A freestanding 2.92 nm thick membrane with (111) surface orientation, made of TaN (Fm-3m, no. 225) (23 atomic layers, Ta-terminated on both sides, T = 300 K, transport along [1-21]) was studied in PBEsol on rescaled r2SCAN geometries (remark: not checked against measurements), where its ballistic conductance per unit width for a Fermi level shift of -0.2 eV equals 35.3 G₀/nm, its ballistic conductance per unit width for a Fermi level shift of -0.1 eV equals 34.4 G₀/nm, its ballistic conductance per unit width for a Fermi level shift of +0.1 eV equals 34.9 G₀/nm and its ballistic conductance per unit width for a Fermi level shift of +0.2 eV equals 37.7 G₀/nm. Within PBEsol on rescaled r2SCAN geometries, a freestanding 0.62 nm thick membrane with (110) surface orientation, made of CoSi (P2₁3, no. 198) (12 atomic layers, Si-terminated on both faces and cut 0.58 Å above the next Co/Si layer, ordered Cl adlayer of 3.7 atoms/nm² on the top face, 300 K, current along [1-10]) (remark: not checked against measurements; functionals differ widely on its moments) is found to have a width-normalized ballistic conductance of 3.28 G₀/nm, a ballistic conductance per unit cross-sectional area of 0.410 ×10¹⁵ S/m², a ballistic conductance per area normalized to the bulk value of 5.39, a conductivity ratio σ/σ_bulk assuming equal, constant relaxation times of 5.96, a percentage of ballistic conductance carried by majority-spin electrons of 60 % and a fraction of the adsorbate-free film's ballistic conductance along the same lattice direction of 1.04. A freestanding 3.11 nm thick membrane with (110) surface orientation, made of CuAl₂ (I4/mcm, no. 140) ([001] transport at 300 K, 29-atomic-layer slab with two Al-terminated surfaces, each cleaved 1.35 Å above the underlying Al layer, top side carrying an ordered O adlayer of 4.9 × 10¹⁴ atoms/cm²) was studied in r2SCAN meta-GGA (remark: not checked against measurements), where its width-normalized ballistic conductance equals 25.6 G₀/nm, its ballistic conductance per unit cross-sectional area equals 0.638 ×10¹⁵ S/m², its ballistic conductance per area normalized to the bulk value equals 0.572, its conductivity ratio σ/σ_bulk assuming equal, constant relaxation times equals 0.419 and its fraction of the adsorbate-free film's ballistic conductance along the same lattice direction equals 0.725. A freestanding 1.17 nm thick membrane with (10-10) surface orientation, made of Pt₂Al₃ (P-3m1, no. 164) (10 atomic layers, Al-terminated on both sides, T = 300 K, transport along [1-210]) was studied in r2SCAN meta-GGA (remark: not checked against measurements), where its width-normalized ballistic conductance equals 5.26 G₀/nm, its ballistic conductance per unit cross-sectional area equals 0.349 ×10¹⁵ S/m², its ballistic conductance per area normalized to the bulk value equals 0.722 and its conductivity ratio σ/σ_bulk assuming equal, constant relaxation times equals 0.709. A freestanding 1.34 nm thick membrane with (001) surface orientation, made of Cu₃Al (Pmmn, no. 59) ([100] transport at 300 K, Al/Cu termination on both sides with the cut 0.77 Å above the next Cu layer, 12 atomic layers, axes chosen so that a is shorter than b) was studied in r2SCAN meta-GGA (remark: not checked against measurements), where its width-normalized ballistic conductance equals 15.0 G₀/nm, its ballistic conductance per unit cross-sectional area equals 0.867 ×10¹⁵ S/m², its ballistic conductance per area normalized to the bulk value equals 0.825 and its conductivity ratio σ/σ_bulk assuming equal, constant relaxation times equals 0.797. A freestanding 1.91 nm thick membrane with (001) surface orientation, made of RhSi (Pnma, no. 62) (24-atomic-layer slab, both surfaces Si-terminated, unrelaxed spacing of 0.93 Å to the subsurface Rh layer, T = 300 K, transport along [010]) was studied in r2SCAN meta-GGA (remark: not checked against measurements), where its ballistic conductance per unit width for a Fermi level shift of -0.2 eV equals 8.18 G₀/nm, its ballistic conductance per unit width for a Fermi level shift of -0.1 eV equals 7.50 G₀/nm, its ballistic conductance per unit width for a Fermi level shift of +0.1 eV equals 12.3 G₀/nm and its ballistic conductance per unit width for a Fermi level shift of +0.2 eV equals 14.6 G₀/nm. Within r2SCAN meta-GGA, a freestanding 1.17 nm thick membrane with (112) surface orientation, made of Al₃Hf (I4/mmm, no. 139) (D0₂₂ structure, 5 atomic layers, 300 K, current along [11-1]) (remark: not checked against measurements) is found to have a ballistic conductance per unit width for a Fermi level shift of -0.2 eV of 5.62 G₀/nm, a ballistic conductance per unit width for a Fermi level shift of -0.1 eV of 5.43 G₀/nm, a ballistic conductance per unit width for a Fermi level shift of +0.1 eV of 6.99 G₀/nm and a ballistic conductance per unit width for a Fermi level shift of +0.2 eV of 6.82 G₀/nm. A freestanding 0.98 nm thick membrane with (100) surface orientation, made of Nb₃Al (Pm-3n, no. 223) (7 atomic planes, Al/Nb termination top and bottom, 300 K, I ∥ less conductive in-plane <100> axis) was studied in PBEsol + non-self-consistent spin-orbit coupling on rescaled r2SCAN geometries (remark: not checked against measurements; functionals differ widely on its moments), where its width-normalized ballistic conductance equals 6.07 G₀/nm, its ballistic conductance per unit cross-sectional area equals 0.486 ×10¹⁵ S/m², its ballistic conductance per area normalized to the bulk value equals 0.537 and its conductivity ratio σ/σ_bulk assuming equal, constant relaxation times equals 0.370. Within RPBE on rescaled r2SCAN geometries, a free-standing 1.62 nm thick (10-10) film of NbSi2 (P6222) (23 atomic layers, both faces Si-terminated and cut 0.66 Å above the next Si layer, 300 K, current along [0001]) (remark: not checked against measurements) is found to have a width-normalized ballistic conductance of 5.85 G₀/nm, a ballistic conductance per unit cross-sectional area of 0.278 ×10¹⁵ S/m², a ballistic conductance per area normalized to the bulk value of 0.818 and a conductivity ratio σ/σ_bulk assuming equal, constant relaxation times of 0.316. Within r2SCAN meta-GGA, a freestanding 0.84 nm thick membrane with (001) surface orientation, made of NiSi (Pnma, no. 62) (12-atomic-layer slab, both surfaces Si-terminated, unrelaxed spacing of 0.59 Å to the subsurface Ni layer, T = 300 K, transport along [100]) (remark: not checked against measurements; magnetic here, unlike the bulk, perhaps spuriously; another spin state competes) is found to have a width-normalized ballistic conductance of 4.33 G₀/nm, a ballistic conductance per unit cross-sectional area of 0.401 ×10¹⁵ S/m², a ballistic conductance per area normalized to the bulk value of 0.620, a conductivity ratio σ/σ_bulk assuming equal, constant relaxation times of 0.362 and a percentage of ballistic conductance carried by majority-spin electrons of 51 %. Within RPBE on rescaled r2SCAN geometries, a free-standing 0.47 nm thick (110) film of TaC (Fm-3m) (3 atomic layers, 300 K, current along [1-10]) (remark: not checked against measurements) is found to have a width-normalized ballistic conductance of 5.74 G₀/nm, a ballistic conductance per unit cross-sectional area of 0.932 ×10¹⁵ S/m², a ballistic conductance per area normalized to the bulk value of 0.881, a conductivity ratio σ/σ_bulk assuming equal, constant relaxation times of 0.569 and a percentage of ballistic conductance carried by majority-spin electrons of 51 %. A freestanding 1.19 nm thick membrane with (111) surface orientation, made of Au (Fm-3m, no. 225) (5 atomic layers thick, top surface covered by an ordered hydrogen overlayer at 6.8 atoms nm⁻², T = 300 K, current ∥ [1-21]) was studied in RPBE on rescaled r2SCAN geometries (remark: not checked against measurements), where its width-normalized ballistic conductance equals 9.96 G₀/nm, its ballistic conductance per unit cross-sectional area equals 0.637 ×10¹⁵ S/m², its ballistic conductance per area normalized to the bulk value equals 0.761, its conductivity ratio σ/σ_bulk assuming equal, constant relaxation times equals 0.580 and its fraction of the adsorbate-free film's ballistic conductance along the same lattice direction equals 0.760.